rhombohedral BiGeTe3 (R-3) (temperature: 600, bands: hse06, carriers: electrons, doping: 19) was studied in AMSET without the carriers' screening of phonons (r²SCAN's bands fitted to HSE06's, with spin-orbit coupling), where its n-type Seebeck coefficient S (10¹⁹ cm⁻³, 600 K, AMSET) equals -133 μV/K, its (S²σ)_max (n-type, T = 600 K, AMSET) equals 4.6 μW/(cm K²), its maximum n-type power factor along the best axis at 600 K (AMSET) equals 6.7 μW/(cm K²), its ratio of the maximum n-type power factor along the best axis to the worst-axis power factor at the same carrier concentration (AMSET, 600 K) equals 13.2 and its maximum n-type thermoelectric figure of merit at 600 K for an assumed κL equals 0.22.

chalcopyrite SnBeAs2 was studied in AMSET without the carriers' screening of phonons (r²SCAN's bands fitted to HSE06's, with spin-orbit coupling), where its n-type Seebeck coefficient S (10¹⁹ cm⁻³, 600 K, AMSET) equals -348 μV/K, its 1/τ_POP (electrons, pure crystal, 600 K) equals 29.6 per ps, its Fröhlich scattering fraction for electrons in the impurity-free crystal at 600 K equals 93 % and its electrical conductivity σ calculated with AMSET for 10¹⁹ cm⁻³ electron doping at 600 K equals 154 S/cm.

Within AMSET without the carriers' screening of phonons (r²SCAN's bands fitted to HSE06's, with spin-orbit coupling), rhombohedral Bi2Te2S (R-3m) is found to have an n-type Seebeck coefficient S (10¹⁹ cm⁻³, 600 K, AMSET) of -301 μV/K and a 1/τ_POP (electrons, pure crystal, 600 K) of 93.9 per ps.

monoclinic MgAg2GeS4 (Pc) (temperature: 600, bands: hse06, carriers: electrons, doping: 19) was studied in AMSET without the carriers' screening of phonons (r²SCAN's bands fitted to HSE06's, with spin-orbit coupling), where its n-type Seebeck coefficient S (10¹⁹ cm⁻³, 600 K, AMSET) equals -213 μV/K, its (S²σ)_max (n-type, T = 600 K, AMSET) equals 3.9 μW/(cm K²), its maximum n-type power factor along the best axis at 600 K (AMSET) equals 4.2 μW/(cm K²), its ratio of the maximum n-type power factor along the best axis to the worst-axis power factor at the same carrier concentration (AMSET, 600 K) equals 1.2 and its maximum n-type thermoelectric figure of merit at 600 K for an assumed κL equals 0.20.